Computed values

Q: What does RPBE ΔSCF on r2SCAN+rVV10 geometries give for a surface Ta atom (bonded to 10 Ta, and to 2 Cl and Si of the adsorbate; 0.2 Å above the adsorbate-free surface's top heavy atom; one of 3 alike) beside reacted Si2Cl6 (split into ClSi (on Ta), 5 × Cl (on Ta) and Si (on Ta)) on adsorbate-free Ta (110) facet (coverage = 0.81/nm2) (remark: its lab check passed, but had no case like this; other products may be lower)?
A: The Ta 4f7/2 BE (vs. EF, one-point calibration to experiment) is 22.38 eV and the Ta 4f7/2 binding energy shift relative to the substrate peak is 0.81 eV.